Task: estimate the SG4 result for the (11-20) face of MoN2Zn in P63mc, no. 186 (slab thickness = 7.2 Å).
Answer: electron affinity 3.8 eV

Q: What does r2SCAN+SOC give for C3Mo5N4Ta2 in P-6m2, no. 187?
A: The density of states within about 0.4 eV of the Fermi level is 0.408 states/eV per atom.